| Formula | Space group | Case | Method | Remark | Result |
|---|---|---|---|---|---|
| gas-phase dissociative ionization e⁻ + SeCl(NEtMe) → Se(NEtMe)⁺ + Cl + 2 e⁻ | - | - | CCSD(T)//ωB97X-D3(BJ) | not checked against measurements | thermochemical threshold energy at 0 K 10.02 eV |
| 4H-SiC | - | B–B defect pair (B(C)–B(C)), 4H polytype, charge +1, spin 1/2, on the quasi-cubic site of C and the quasi-cubic site of C, about C1 symmetry, nucleus: B with 4 Si at 1.94 to 2.12 Å, part of the defect, 2.68 Å from the atom with the most spin | HSE06 | probably depends on the cell's size; in a test radical the isotropic part was over 25% off the all-electron value | principal ¹¹B hyperfine value (smallest in size) 0.07 MHz; principal ¹¹B hyperfine value (middle in size) -2.63 MHz; principal ¹¹B hyperfine value (largest in size) 22.9 MHz; core-polarization part of the isotropic ¹¹B hyperfine coupling -8.56 MHz |
| reaction TiH2(g) → TiH(g) + H(g) | - | - | CCSD(T)//ωB97X-D3(BJ) | not checked against measurements | bond dissociation energy at 0 K 2.79 eV |
| AlCl3/Ru(10-10), clean surface | - | not dissociated, surface concentration 1.09E14 cm-2 | vdW-DF2 | the same calculation in r2SCAN+rVV10 missed its lab check; counts from the monomer, though the vapour can be largely dimers | adsorption energy (negative if bound) -2.05 eV |
| Mo2N(001) slab (β phase, Mo/N termination) with MoO(HCl)NCl2 adsorbed | - | - | optB88-vdW//rev-vdW-DF2 | the same calculation in rev-vdW-DF2 missed its lab check; some starts fell apart, so it may be short-lived | formation energy (against Mo(s), HCl(g), NH3(g), H2O(g) and H2(g)) -5.17 eV |
| sublimation 1/2 Zn2(C7H16NO)2(Et)2(s) → ZnC9H21NO(g) (C7H16NO has SMILES CN(C)CCC(C)(C)[O-]) | - | molecular solid, space group: P21/c, formula units per primitive cell: 2 | r2SCAN+rVV10//rev-vdW-DF2 | the same calculation in rev-vdW-DF2 missed its lab check on differences between like compounds | static sublimation energy (no vibrations) 162.3 kJ/mol; sublimation enthalpy at 298 K 158.4 kJ/mol |
| the reaction PO* → O* + P* on Si-terminated IrSi(011) (axes b < a < c) | - | - | harmonic transition-state theory on optB88-vdW//rev-vdW-DF2 | the same calculation in rev-vdW-DF2 missed its lab check on barriers | log10 of the forward rate constant in s⁻¹ (200 °C) -1.1; log10 of the forward rate constant in s⁻¹ (300 °C) 1.5; log10 of the forward rate constant in s⁻¹ (400 °C) 3.4; log10 of the backward rate constant in s⁻¹ (300 °C, per site at unit coverages) 13.1 |
| titanium-doped tetragonal-phase Hf0.5Zr0.5O2 (P42/nmc), doping level 6.25% of cation sites | - | +3% biaxial strain relative to the polar phase's (111) plane, lowest-energy orientation for this phase, one Hf15Zr15Ti2O64 SQS cell | r2SCAN+rVV10 | the tetragonal cell is distorted, and is tetragonal only on average | density 7.874 g/cm³; effective polar phonon frequency 199 cm-1 |
| cubic Sc2O3 | - | B-for-Sc substitution, Wyckoff position 24d, coordinated by 6 O at an average distance of 2.12 Å | HSE06 | - | distance from the B atom to its nearest neighbour, O (charge +4) 1.39 Å; displacement of the B atom from the lattice site (charge +4) 1.01 Å; distance from the B atom to its nearest neighbour, O (charge +2) 1.45 Å; displacement of the B atom from the lattice site (charge +2) 0.78 Å; distance from the B atom to its nearest neighbour, O (charge 0) 1.41 Å; displacement of the B atom from the lattice site (charge 0) 1.00 Å |
| H2PO4⁻-assisted hydrolysis of the Si–O bond in Si(OH)2F-OSiH3 (SiO2 cluster model) in aqueous solution | - | with 3 extra explicit water molecules and 1 M etchant, via an associative route | ωB97M-V/SMD//B3LYP-D4 | this method missed its lab check | Gibbs energy of the reactant complex relative to the separated reactants (25 °C) -2.1 kJ/mol; Gibbs energy of the first transition state relative to the separated reactants (Si-O forms, 25 °C) 38.5 kJ/mol; Gibbs energy of the first intermediate relative to the separated reactants (adduct, 25 °C) 25.0 kJ/mol; Gibbs energy of the second intermediate relative to the separated reactants (adduct, 25 °C) 31.7 kJ/mol; Gibbs energy of the third transition state relative to the separated reactants (Si-O breaks and H transfer, 25 °C) 47.0 kJ/mol; Gibbs energy of the product complex relative to the separated reactants (25 °C) 14.2 kJ/mol |
| otherwise clean Si(001)-2×1 with one Sn atom in the nearest like top site not bonded to the site | - | reaction Cl* + H* → HCl(g) (recombinative desorption) at neighbouring atoms of two dimers in one row (Si-Cl and Si-H), periodic surface cell, 2.36 nm² | r2SCAN+rVV10 | the saddle may be that of another motion | zero-point correction to the activation barrier -0.05 eV |
| (101) symmetric tilt grain boundary about the [010] axis in θ-CuAl2, with W replacing Cu | - | 1.08 at/nm² of solute | LAK + Landauer transport | the same calculation in r2SCAN missed its lab check on pure metals' clean boundaries; a lower structure of the clean boundary exists; may not be converged | specific resistance added to the clean boundary's 0.253 fΩ m²; specific resistance 0.930 fΩ m²; mean electron reflection probability 47.1 %; Landauer conductance per area 0.5065 ×10¹⁵ S/m² |
| corundum (Al2O3) | - | W in an interstitial position, charge +1, spin 1/2, about Ci symmetry, nucleus: O with 4 Al at 1.87 to 2.20 Å and 1 W at 2.13 Å, 2.13 Å from the atom with the most spin, mean of 2 alike | HSE06 | - | principal ¹⁷O hyperfine value (smallest in size) 5.19 MHz; principal ¹⁷O hyperfine value (middle in size) -6.57 MHz; principal ¹⁷O hyperfine value (largest in size) 7.06 MHz; core-polarization part of the isotropic ¹⁷O hyperfine coupling 1.78 MHz |
| Mo(110)-supported Pt3 cluster | - | lowest-energy structure found, unreacted with the surface | r2SCAN+rVV10 | this method missed its lab check | binding energy per atom against isolated adatoms (positive if bound) 0.11 eV; energy to detach one atom as an isolated adatom 0.25 eV; energy per atom relative to the bulk metal -0.66 eV; binding energy per atom against free atoms (positive if bound) 6.77 eV |
| (101) surface of α-cristobalite SiO2 with a single-silanol density of 4.9 nm⁻² | - | N atom (in Cl4H2NSi2; bonded to 2 H and Si; accepting an H bond from O, donating an H bond to O) of the adsorbed product of the step O-Si(SiCl3)Cl2* + NH3 → O-Si(SiCl3)Cl(NH2)* + HCl (earlier: Si2Cl6 binds at O-H and loses Cl as HCl; SiCl3 = trichlorosilyl), surface concentration Γ = 0.61 nm⁻² | r2SCAN ΔSCF on r2SCAN+rVV10 geometries | not checked against measurements; the product may have lower forms | core-level N 1s binding-energy shift (relative to N bonded to 3 H in gaseous NH3) -0.60 eV; initial-state part of the N 1s shift (relative to N bonded to 3 H in gaseous NH3) 1.38 eV; final-state (screening) part of the N 1s shift (relative to N bonded to 3 H in gaseous NH3) -1.98 eV |
| Mo in place of one Ta atom 4.2 Å below the Si-terminated TaSi2(10-12) surface | - | - | r2SCAN+rVV10 on rescaled rev-vdW-DF2 geometries | the same calculation in rev-vdW-DF2 missed its lab check on pure metals | substitution energy (Mo taken from solid Mo, Ta returned to solid Ta) 0.20 eV |
| zinc-blende InP | - | O-for-P substitution, charge 0, spin 1/2, about Td symmetry, nucleus: P with 4 In at 2.56 to 2.57 Å, 8.32 Å from the atom with the most spin, mean of 12 alike | DD-PBE0 on HSE06 geometries | the isotropic part lacks core polarization | isotropic ³¹P hyperfine coupling a 24.6 MHz; axial ³¹P hyperfine coupling b (A∥ = a + 2b) 1.78 MHz |
| Ir | Fm-3m | step running along the [010] direction on the (100) facet, unreconstructed monatomic step, vicinal (701) surface, terrace width 13.4 Å, Ir atom with coordination number 11 (cutoff 3.25 Å) | PBEsol | - | outward displacement from the bulk site (normal to the vicinal surface) 0.03 Å; mean change in its bond lengths from the bulk -0.8 %; centre of its occupied d states (relative to the Fermi level) -3.73 eV |
| TiN(001)/P4mm-PbTiO3(001)/TiN(001) capacitor under short-circuit boundary conditions | - | 16 cation planes thick, ending in TiO2 below and PbO above, rock-salt TiN strained to fit the film, abrupt single-domain model, polarized away from the top interface | PBEsol on r2SCAN+rVV10 geometries | the same calculation in HSE06 missed its lab check; the electrode is strained by up to 8.1%; sensitive to the k-mesh; carriers spilled into the film in r2SCAN+rVV10, so barriers and fields reflect a pinned band edge, not the interface | electron barrier (interface that the polarization points away from) -0.12 eV; electron barrier (interface that the polarization points toward) -0.35 eV; hole barrier (interface that the polarization points away from) 1.76 eV; hole barrier (interface that the polarization points toward) 1.99 eV |
| NiAl | Pm-3m | free-standing 0.74 nm thick (111) film, 9 atomic layers, both faces Al-terminated, with 7.1 H atoms/nm² adsorbed in an ordered layer on the top face | PBEsol on rescaled r2SCAN geometries | not checked against measurements | adsorption energy per H atom (against ½ H2, negative if bound, without zero-point energy) -0.48 eV |
| thermal ALD of Al3Ti on Al-terminated Al3Ti(110) using Ti(CH3CH(CH3)O)4 followed by AlH(CH3)2 | - | doses: 10 Pa for 2 s then 100 Pa for 10 s, with 5 s purges | a mean-field microkinetic model on RPBE//rev-vdW-DF2 (worse than guessing on published processes) | this model missed its lab check; the model has no sink for the precursor's carbon, so any that stays limits growth; saturation is unsure, as dense layers rebuild the surface; the cycles deposit an excess of the co-reactant's metal, with solid C favoured; the co-reactant alone keeps depositing its own metal | net Al growth per cycle (300 °C) 24000 atoms/nm²; net Ti growth per cycle (300 °C) 0.00 atoms/nm² |
| BH3 adsorbed on Rh(111) precovered with 6.0 Cl per nm² | - | 1.01 nm² cell | RPBE//rev-vdW-DF2 | the same calculation in rev-vdW-DF2 missed its lab check on clean surfaces | adsorption energy (negative if bound) -1.42 eV; change in adsorption energy from the clean surface (positive if weaker) 0.62 eV |
| bare W(110) | - | reaction SiMe3(OMe) → C4H11OSi* + H* (by C-H scission; SiMe3(OMe) = methoxytrimethylsilane), 1.13 nm² cell | RPBE//r2SCAN+rVV10 | not checked against measurements | reaction energy (from the separated reactants to the adsorbed products, with the surface annealed) -0.30 eV |
| beta1-NiZn | P4/mmm | - | RPBE + Boltzmann transport with electron-phonon scattering | the same calculation in r2SCAN missed its lab check on Hall coefficients for a constant mean free path; so anisotropic that a polycrystal's value can lie far from the mean | ordinary weak-field Hall coefficient at 295 K (negative if electron-like) (field along a) -0.394 ×10⁻¹⁰ m³/C; ordinary weak-field Hall coefficient at 295 K (negative if electron-like) (field along c) 1.16 ×10⁻¹⁰ m³/C; ordinary weak-field Hall coefficient at 295 K (negative if electron-like) (averaged over directions) 0.122 ×10⁻¹⁰ m³/C; phonon-limited Hall mobility at 295 K (from the means over directions) 2.9 cm²/(V s) |
| gaseous AlMe2(tBu) | - | name: (tert-butyl)dimethylaluminium | ωB97M-V without VV10//ωB97X-D3(BJ) | - | dipole moment 0.23 D |
| Ru2Si | Pnma | - | r2SCAN | not checked against measurements | share of the Fermi surface area (open sheets) 94 %; share of the Fermi surface area (closed hole pockets) 4 %; share of the Fermi surface area (closed electron pockets) 1 % |
| HBr attack on a GaCl2(H2O)-SbH2 cluster representing GaSb with Ga–Sb bond rupture in aqueous medium | - | explicit solvation by 3 extra waters, 1 molar etchant in preassociated form, bond from metal to entering group formed first | PBE0-D3(BJ)/SMD//B3LYP-D4 | this method missed its lab check; a structure keeps a stray imaginary mode; includes the metal's uptake of water; the metal may hold too few waters | Gibbs energy of the reactant complex relative to the separated reactants (25 °C) 5.0 kJ/mol |
| the gas-phase reaction TaI5 → TaI4 + I | - | - | rev-vdW-DF2//PBE0-D3(BJ) | not checked against measurements | reaction enthalpy at 298 K 204.8 kJ/mol |
| gas-phase reaction Lu(NH2)3 → Lu(NH2)2 + NH2 | - | - | ωB97M-V//PBE0-D3(BJ) | not checked against measurements | bond dissociation enthalpy at 298 K 408.9 kJ/mol; Gibbs energy of reaction at 298 K and 1 bar 359 kJ/mol; Gibbs energy of reaction at 500 K and 1 bar 325 kJ/mol; Gibbs energy of reaction at 700 K and 1 bar 291 kJ/mol |
| ZnGaInO4 | P2/m | F–Sn defect pair (F(i)–Sn(Ga)), cation-ordered structure, lowest-energy configuration for each charge state | HSE06 | not checked against measurements | lowest principal value of the elastic dipole (positive if it expands the crystal) (charge 0) 13.0 eV; middle principal value of the elastic dipole (positive if it expands the crystal) (charge 0) 17.2 eV; highest principal value of the elastic dipole (positive if it expands the crystal) (charge 0) 18.1 eV |
| halite-type ZnO with magnesium replacing 25% of the host cations | - | fully relaxed Zn36Mg12O48 supercell, one special quasi-random structure | PBEsol | the same calculation in r2SCAN+rVV10 missed its lab check | energy relative to the wurtzite phase 106.2 meV per formula unit |
| Pt2Si(112) slab | I4/mmm | axes: 4.0 × 4.0 × 6.0 Å | RPBE//rev-vdW-DF2 | not checked against measurements | surface energy 1.16 J/m² |